At the SevenNet-0 (machine-learned potential) level, Co3ZnC (Pm-3m) shows a ΔH_f of -0.06 eV per atom.
According to DFT-PBEsol, SiZrTa2O8 (P-4m2) (remark: doubtful: it includes the strain energy of another functional's geometry) has a ΔH_f of -2.63 eV per atom.
According to DFT-PBE, Ba3Ca2Bi3 (P-4m2) has a ΔH_f of -0.64 eV per atom.
At the PET-OMat-S (machine-learned potential) level, FeAu2Ni (P4/mmm) (remark: not the ground state) shows a ΔH_f of 0.13 eV per atom.
At the DFT-r2SCAN level, Ti6C5 (C2/m) shows a ΔH_f of -1.04 eV per atom.
At the DFT-PBE level, PbCdS2 (R3m) shows a ΔH_f of -0.48 eV per atom.
At the MACE-MPA-0 (machine-learned potential) level, Sn3ZnO4 (P4mm) (remark: doubtful: it includes the strain energy of another functional's geometry) shows a ΔH_f of -1.34 eV per atom.
According to DFT-r2SCAN, BaCaPd4Bi4 (I4/mmm) has a ΔH_f of -0.48 eV per atom.
According to MACE-MPA-0 (machine-learned potential), SnWSe4 (P2/m) (remark: doubtful: it includes the strain energy of another functional's geometry) has a ΔH_f of -0.24 eV per atom.
At the DFT-PBEsol level, CdInAlO4 (R3m) shows a ΔH_f of -1.96 eV per atom.
At the BLYP level, Hf4S7Se (R3m) shows a ΔH_f of -1.75 eV per atom.
According to LAK, Nb3AsP2 (Cm) (remark: doubtful: it includes the strain energy of another functional's geometry) has a ΔH_f of -0.86 eV per atom.